| Formula | System | Functional | Remark | Result |
|---|---|---|---|---|
| Rh | (311)-oriented surface, thickness t = 3.4 Å | DFT-PBEsol | - | surface energy 2.77 J/m2 |
| Mo1 S3 Se2 Te1 W2 | 2D slab | DFT-r2SCAN | doubtful | ionization potential 5.21 eV |